DFT results

Compound, Space group, System, Theory, Remark, Result
ScAuAl, P-62c, -, optB88-vdW, -, density of states within about 0.4 eV of the Fermi level 0.476 states/eV per atom
Mn3PtNi4, No. 65, -, r2SCAN, -, density of states within about 0.4 eV of the Fermi level 0.688 states/eV per atom; spin polarisation near the Fermi level -27.69 %; largest spin moment on one atom 3.814 μB
BaMgIn3, No. 107, "neutral In vacancy (V_In) (5-fold site), 25-site supercell", PBEsol, -, density of states within about 0.4 eV of the Fermi level 0.463 states/eV per atom
Ni5B3, No. 69, -, HSE06, -, density of states within about 0.4 eV of the Fermi level 0.309 states/eV per atom
Pt3Ni2CuAl6, P2/m, "Fe substituting for Ni, 1 in 4", HSE06, -, density of states within about 0.4 eV of the Fermi level 0.251 states/eV per atom; spin polarisation near the Fermi level -4.94 %; largest spin moment on one atom 2.060 μB
Ti3Al7, P-1, "neutral Al vacancy (site 1 of 4), 30-atom cell", OFR2, -, density of states within about 0.4 eV of the Fermi level 0.475 states/eV per atom
Ta2W2Ru, No. 139, "neutral W vacancy (V_W), 25-site supercell", PBEsol, -, density of states within about 0.4 eV of the Fermi level 0.639 states/eV per atom
ScTiIrNi, No. 216, "neutral Sc-on-Ir antisite (Sc_Ir), 32-site supercell", r2SCAN, -, density of states within about 0.4 eV of the Fermi level 0.904 states/eV per atom
La2AuCu4Sn3, C222, "Li substituting for Cu (site 1 of 3), 1 in 12", r2SCAN, -, density of states within about 0.4 eV of the Fermi level 0.419 states/eV per atom
La4GeBiTe2, No. 10, "substitutional Sb on the Bi site (Sb_Bi), substitution level 1/4", HISS, -, density of states within about 0.4 eV of the Fermi level 0.268 states/eV per atom
Sr3Cu2Ge3, Cmcm, -, PBEsol, doubtful: it relaxed to a cell whose proportions differ from the given one's by over 8%, density of states within about 0.4 eV of the Fermi level 0.515 states/eV per atom
Mo2Ir3Pt3, No. 6, -, LDA, -, density of states within about 0.4 eV of the Fermi level 1.005 states/eV per atom
NbV2Ga2, No. 127, "substitutional Ti on the vanadium site (Ti_V), substitution level 1/12", HISS, -, density of states within about 0.4 eV of the Fermi level 0.393 states/eV per atom
Hf2TiTaN, No. 123, "substitutional Nb on the Hf site (Nb_Hf), substitution level 1/12", PBEsol, -, density of states within about 0.4 eV of the Fermi level 0.748 states/eV per atom
Bi3Se3O, P63/m, "F substituting for O, 1 in 4", r2SCAN+D3(BJ), doubtful, density of states within about 0.4 eV of the Fermi level 0.374 states/eV per atom
Pt2SSe2Te, No. 8, "substitutional I on the S site (I_S) (site 1 of 2), substitution level 1/6", r2SCAN+D3(BJ), -, density of states within about 0.4 eV of the Fermi level 0.261 states/eV per atom